Computed values

Within r2SCAN+rVV10, a neutral missing cesium atom in Cs3In2Cl9 [No. 167] (Cs-rich conditions) is found to have an E_f (unrelaxed) of 6.63 eV. A neutral S vacancy in BiSbS3 [Pnma] (site 4c at 0.38 0.25 0.56, S-rich) was studied in r2SCAN+rVV10, where its E_f (unrelaxed) equals 2.07 eV and its variation of the total magnetic moment equals 0.0 μB. A neutral missing sulfur atom in pyrite-type NiS2 [No. 205] (S-rich conditions) was studied in r²SCAN, where its E_f (unrelaxed) equals 2.11 eV and its variation of the total magnetic moment equals 0.0 μB. A neutral S vacancy in Ni3S4 [Fd-3m] (S-rich) was studied in r²SCAN, where its E_f (unrelaxed) equals 2.01 eV and its variation of the total magnetic moment equals -0.5 μB.